Calculated properties

compound & symmetry & system & functional & result \\
\hline
BaSr₂CaMg₄Co₄Cd₈ & I4/mmm & - & r2SCAN meta-GGA & near-Fermi-level density of states (DOS, window half-width ≈ 0.4 eV) 0.523 states/eV per atom \\
MnAl6 & Cmcm & -1.6% uniaxial strain along [010] & HSE06 hybrid DFT & near-Fermi-level density of states (DOS, window half-width ≈ 0.4 eV) 0.208 states/eV per atom; ΔE vs. the undeformed cell 2.355 meV per atom; tension-positive uniaxial stress -3.172 GPa \\
Zr3TiTe8 & C2/m & - & rev-vdW-DF2 & near-Fermi-level density of states (DOS, window half-width ≈ 0.4 eV) 0.412 states/eV per atom \\
Cu₁₂Zn₃Sn & P4/mmm & - & GGA-PBEsol & near-Fermi-level density of states (DOS, window half-width ≈ 0.4 eV) 0.289 states/eV per atom \\
TiCr2NbO8 & C222 & at 6 GPa & GGA-PBEsol & near-Fermi-level density of states (DOS, window half-width ≈ 0.4 eV) 0.302 states/eV per atom; spin polarization ratio near the Fermi energy 97.58 %; largest on-site spin moment 2.331 μB \\
Ge₅Si₃C₆ & Cm & -2% (001) biaxial strain & GGA-PBEsol & near-Fermi-level density of states (DOS, window half-width ≈ 0.4 eV) 0.113 states/eV per atom; ⟨σ_∥⟩ (tension positive) -6.240 GPa \\
MgHf₂Ni₉ & P4/mmm & - & BEEF-vdW & near-Fermi-level density of states (DOS, window half-width ≈ 0.4 eV) 0.802 states/eV per atom; spin polarization ratio near the Fermi energy -19.84 %; largest on-site spin moment 0.339 μB \\
Sc₄PAsBi₂ & Imma & ordering with C2/m symmetry, 62% of pairs unlike & r2SCAN meta-GGA & near-Fermi-level density of states (DOS, window half-width ≈ 0.4 eV) 0.197 states/eV per atom; relative energy vs. the P2/m ordering with 46% heteroatomic pairs 43.95 meV per atom \\
Rb₂LiNiF₆ & Fm3̄m & FM state & AM05 & near-Fermi-level density of states (DOS, window half-width ≈ 0.4 eV) 0.316 states/eV per atom; spin polarization ratio near the Fermi energy 67.04 %; largest on-site spin moment 0.779 μB \\
r-TiAl₂ & - & +2% (001) biaxial strain & vdW-DF2 & near-Fermi-level density of states (DOS, window half-width ≈ 0.4 eV) 0.473 states/eV per atom \\
ZrRuSi & Pnma & -1.2% uniaxial strain along [001] & HSE06 hybrid DFT & near-Fermi-level density of states (DOS, window half-width ≈ 0.4 eV) 0.256 states/eV per atom \\
Nb₇Co₆ & R3̄m & uniaxial [11̄00] strain of +1% & GGA-PBEsol & near-Fermi-level density of states (DOS, window half-width ≈ 0.4 eV) 1.072 states/eV per atom; ΔE vs. the undeformed cell 1.113 meV per atom; tension-positive uniaxial stress 3.057 GPa \\
Zr₁₂Al₅TlN₆ & P6̄2m & - & GGA-PBEsol & near-Fermi-level density of states (DOS, window half-width ≈ 0.4 eV) 0.380 states/eV per atom \\
Ti₄CoCu₈Al₃ & P4/mmm & under an applied pressure of 8 GPa & r2SCAN+rVV10 & near-Fermi-level density of states (DOS, window half-width ≈ 0.4 eV) 0.536 states/eV per atom; spin polarization ratio near the Fermi energy 3.10 %; largest on-site spin moment 1.743 μB \\
Sc6AsP4Bi & C2/m & - & MGGAC & near-Fermi-level density of states (DOS, window half-width ≈ 0.4 eV) 0.120 states/eV per atom \\
MnAl₂Ga & P6₃/mmc & FM configuration & MGGAC & near-Fermi-level density of states (DOS, window half-width ≈ 0.4 eV) 0.452 states/eV per atom; spin polarization ratio near the Fermi energy -61.81 %; largest on-site spin moment 2.266 μB \\
Y2BiTe & R-3m & - & WC & near-Fermi-level density of states (DOS, window half-width ≈ 0.4 eV) 0.429 states/eV per atom \\
NiCu₄ & P4₂/m & under an applied pressure of 12 GPa & MS1 & near-Fermi-level density of states (DOS, window half-width ≈ 0.4 eV) 0.471 states/eV per atom \\
YBa₂Ag₃O₆ & P4/mmm & under an applied pressure of 16 GPa & MS2 & near-Fermi-level density of states (DOS, window half-width ≈ 0.4 eV) 0.104 states/eV per atom \\
Ti7Ga2O6 & C2/m & - & GGA-PBEsol & near-Fermi-level density of states (DOS, window half-width ≈ 0.4 eV) 0.438 states/eV per atom \\
Ta₂NbSe₄ & Pm & - & GGA-PBEsol & near-Fermi-level density of states (DOS, window half-width ≈ 0.4 eV) 0.390 states/eV per atom \\
RhCoRu₂Ni₂ & Cm & under an applied pressure of 4 GPa & DFT-LDA & near-Fermi-level density of states (DOS, window half-width ≈ 0.4 eV) 1.478 states/eV per atom; spin polarization ratio near the Fermi energy -5.38 %; largest on-site spin moment 1.029 μB \\
Rb6Bi2SC4O16 & Fd-3 & - & HSE06 hybrid DFT & near-Fermi-level density of states (DOS, window half-width ≈ 0.4 eV) 0.174 states/eV per atom \\
Zr5CdPb3 & P63/mcm & - & HSE06 hybrid DFT & near-Fermi-level density of states (DOS, window half-width ≈ 0.4 eV) 0.587 states/eV per atom \\
Nb₂Fe₃Co & P6₃/mmc & - & N12 & near-Fermi-level density of states (DOS, window half-width ≈ 0.4 eV) 1.372 states/eV per atom; spin polarization ratio near the Fermi energy 5.62 %; largest on-site spin moment 0.935 μB \\
PuAl & P4/mmm & - & PBEsol+SOC & near-Fermi-level density of states (DOS, window half-width ≈ 0.4 eV) 1.935 states/eV per atom; largest on-site spin moment 4.591 μB; highest atom-resolved orbital moment m_L in absolute value 1.706 μB \\
TaNiPt & C2/m & +3% biaxial strain parallel to (001), zero out-of-plane strain & optPBE-vdW & near-Fermi-level density of states (DOS, window half-width ≈ 0.4 eV) 0.515 states/eV per atom \\
VNiAs & Pnma & - & PBEsol+SOC & near-Fermi-level density of states (DOS, window half-width ≈ 0.4 eV) 0.895 states/eV per atom \\
Cd₃HfRh₈ & P3m1 & - & BLYP & near-Fermi-level density of states (DOS, window half-width ≈ 0.4 eV) 0.908 states/eV per atom \\
MoTi₃S₆Se₂ & C2/m & in the unit cell of MoSn₃S₆Se₂ & r2SCAN meta-GGA & near-Fermi-level density of states (DOS, window half-width ≈ 0.4 eV) 0.498 states/eV per atom \\
CeNiMg₃Al & Cmcm & - & DFT-LDA & near-Fermi-level density of states (DOS, window half-width ≈ 0.4 eV) 2.066 states/eV per atom; spin polarization ratio near the Fermi energy 32.21 %; largest on-site spin moment 0.526 μB \\
TiNbAlC & P6₃mc & - & r2SCAN meta-GGA & near-Fermi-level density of states (DOS, window half-width ≈ 0.4 eV) 0.336 states/eV per atom; relative energy vs. the P3̄m1 ordering with 0% heteroatomic pairs -19.91 meV per atom \\